Computed values

PBEsol run on RuCuAl4 in R-3m, neutral H interstitial, 24-atom cell finished: largest displacement magnitude among host-lattice atoms = 0.098 Å
PBE+D3(BJ) run on ZrS2 in P-3m1, neutral Cu interstitial, under -4.5% of biaxial strain in the (0001) plane, 27-atom cell finished: largest displacement magnitude among host-lattice atoms = 0.119 Å
r2SCAN run on BaPbO3 in Imma, neutral H interstitial, 30-atom cell finished: largest displacement magnitude among host-lattice atoms = 0.573 Å
PBEsol run on CoV2O6 in C2/m, neutral O vacancy (site 2 of 3), 27-atom cell finished: largest displacement magnitude among host-lattice atoms = 0.561 Å